Crystal, System, Method, Remark, Result
α-quartz SiO2(10-10) surface with vicinal silanols at 7.6 per square nanometre, "Zr atom (bonded to 4 Cl, and to O of the surface) of intact adsorbed ZrCl4, at a coverage of 0.76/nm²", r2SCAN+rVV10, -, shortest bond length Zr-Cl 2.33 Å; longest bond length Zr-Cl 2.41 Å; bond length Zr-O (to the surface) 2.33 Å; height above the adsorbate-free surface's top heavy atom 2.3 Å
"(2×1)-reconstructed Ge(100) surface with one Ge–OH and one Ge–H per dimer, all Ge–OH on the same side of the row", "Zr atom (in Cl3Zr; bonded to 3 Cl, and to 2 O of the surface) of the adsorbed product of the step O-H* + ZrCl4 → O-ZrCl3* + HCl, at a coverage of 0.78/nm²", r2SCAN+rVV10, the product may have lower forms, shortest bond length Zr-Cl 2.35 Å; longest bond length Zr-Cl 2.44 Å; shortest bond length Zr-O (to the surface) 1.91 Å; longest bond length Zr-O (to the surface) 2.26 Å; height above the adsorbate-free surface's top heavy atom 1.1 Å